Calculated properties

Formula	Symmetry	Case	Functional	Remark	Result
Hf6NO	P-31c	-	hybrid DFT (HSE06)	-	electronic density of states near the Fermi level (within about 0.4 eV) 0.369 states/eV per atom
ZrTi2SnSe8	C2/m	-	r2SCAN+rVV10	-	electronic density of states near the Fermi level (within about 0.4 eV) 0.209 states/eV per atom
Nb5V3C3N5	P3m1	Hf at the Nb position (site 1 of 5), 20% Hf doping	DFT (PBEsol)	-	electronic density of states near the Fermi level (within about 0.4 eV) 0.571 states/eV per atom
Zr2Ti2PdAu	I-4m2	-	hybrid DFT (HSE06)	-	electronic density of states near the Fermi level (within about 0.4 eV) 0.502 states/eV per atom; mixing enthalpy with respect to P4/mmm Zr4PdAu and P4/mmm Ti4PdAu 44.33 meV/atom
Ta2Ir2Au	P4/mbm	-	hybrid DFT (HSE06)	-	electronic density of states near the Fermi level (within about 0.4 eV) 0.446 states/eV per atom
TiCrIr6	P-6m2	-	r2SCAN+rVV10	-	electronic density of states near the Fermi level (within about 0.4 eV) 0.552 states/eV per atom
Ag7Al	Fm-3m	Ge at the Al position, 1 out of 4	DFT (PBEsol)	-	electronic density of states near the Fermi level (within about 0.4 eV) 0.253 states/eV per atom
SnGe5Si8	R3m	-	optB88-vdW	-	electronic density of states near the Fermi level (within about 0.4 eV) 0.090 states/eV per atom
Ti2Ni	Fd-3m	Mg at the Ti position (14-fold site), 1 out of 16	DFT (r2SCAN)	-	electronic density of states near the Fermi level (within about 0.4 eV) 1.141 states/eV per atom
Ba3Mg4Zn4	I-42m	-	HISS	-	electronic density of states near the Fermi level (within about 0.4 eV) 0.708 states/eV per atom
L12-ordered Fe3Pt	-	Au at the Pt position, 1 out of 8	HISS	doubtful: the cells may be in different spin or electronic states, so their differences needn't come from the stated change	electronic density of states near the Fermi level (within about 0.4 eV) 0.162 states/eV per atom; spin polarization near the Fermi level 6.43 %; total magnetization of the cell 77.35 μ_B; largest atomic spin magnetic moment 3.269 μ_B
Ba2HfNbO6	I4/mmm	Se at the O position, 1 out of 18	hybrid DFT (HSE06)	-	electronic density of states near the Fermi level (within about 0.4 eV) 0.211 states/eV per atom
SrAu3Ag2	P6/mmm	neutral Au vacancy, 36-atom supercell	rev-vdW-DF2	-	electronic density of states near the Fermi level (within about 0.4 eV) 0.367 states/eV per atom
ZnIn2Se4	I4_1/amd	Ag at the Zn position, 1 out of 4	DFT (PBEsol)	-	electronic density of states near the Fermi level (within about 0.4 eV) 0.388 states/eV per atom
PtAu2Cu3	C2/m	neutral O interstitial, 36-atom cell	hybrid DFT (HSE06)	-	electronic density of states near the Fermi level (within about 0.4 eV) 0.223 states/eV per atom
La2Y3PdPt	P-1	-	vdW-DF-cx	-	electronic density of states near the Fermi level (within about 0.4 eV) 1.128 states/eV per atom
Mg14InSn	P4/mmm	Ga at the Mg position (site 2 of 5), 1 out of 28	HSEsol	-	electronic density of states near the Fermi level (within about 0.4 eV) 0.351 states/eV per atom
MnCo4Ge6	I-42m	Ga at the Ge position (4-fold site), 1 out of 18	DFT (LDA)	-	electronic density of states near the Fermi level (within about 0.4 eV) 0.420 states/eV per atom; spin polarization near the Fermi level -15.69 %; total magnetization of the cell 13.93 μ_B; largest atomic spin magnetic moment 4.094 μ_B
Ca4Ir2Rh2AlGa	C2	-	r2SCAN+D3(BJ)-ATM	-	electronic density of states near the Fermi level (within about 0.4 eV) 0.425 states/eV per atom
TaTi3C4	Pm-3m	-	DFT (r2SCAN)	-	electronic density of states near the Fermi level (within about 0.4 eV) 0.238 states/eV per atom
Y8BiTe4Se3	R-3m	neutral Te on the Se site, 32-atom supercell	DFT (r2SCAN)	-	electronic density of states near the Fermi level (within about 0.4 eV) 0.444 states/eV per atom
Ca2RhPt3	R-3m	neutral Ca vacancy, 24-atom supercell	rev-vdW-DF2	-	electronic density of states near the Fermi level (within about 0.4 eV) 0.521 states/eV per atom
MoIr7	Fm-3m	neutral Ir vacancy (next to 10 Ir and 2 Mo), 32-atom supercell	hybrid DFT (HSE06)	-	electronic density of states near the Fermi level (within about 0.4 eV) 0.612 states/eV per atom
In7GeN6As2	P1	short dopant–dopant distance	hybrid DFT (HSE06)	-	electronic density of states near the Fermi level (within about 0.4 eV) 0.050 states/eV per atom